DFT results

hydroxylated α-cristobalite SiO2(101) (single silanols, 4.9 OH/nm²), band of the antisymmetric N-C stretch of CH3 bonded to N (mixed with the rock of CH3 bonded to N; the lower in wavenumber of 2 such; one mode per cell) at the reacting site after the step O-Mo(NMe2)3* → O-MoH(NMe2)2* + MeN=CH2 (earlier: Mo(NMe2)4 binds at O-H and loses NMe2 as HNMe2), cell area 1.6 nm² | rev-vdW-DF2 (remark: such values missed their lab check in r2SCAN+rVV10; the product may have lower forms) | harm. freq.: 987 cm^-1
(0001) surface of β-Si3N4 bearing 6.0 NH2 and 6.0 NH per square nanometer, band of the symmetric C-H stretch of CH3 bonded to C (2 modes per cell) at the reacting site before the step N-Hf(NH2)(NEtMe)2* + NH3 → N-Hf(NH2)2(NEtMe)* + HNEtMe (earlier: Hf(NEtMe)4 binds at N-H and loses NEtMe as HNEtMe, then NH3 replaces the grafted group's NEtMe with NH2, releasing HNEtMe), cell area 1.5 nm² | DFT (PBEsol) (remark: such values missed their lab check in r2SCAN+rVV10) | intensity-weighted mean harmonic frequency: 2935 cm^-1